DFT results

Formula & Symmetry & Method & Mean-field ordering temperature [K] & Curie–Weiss temperature [K] \\
\hline
orthorhombic Rb2MnSe2 & Ibam, no. 72 & r2SCAN & 589 & -608 \\